Simulation summary

| compound | space group | functional | formation enthalpy [eV/atom] |
|---|---|---|---|
| La2CuIn3 | Pmm2 | r2SCAN meta-GGA | -0.55 |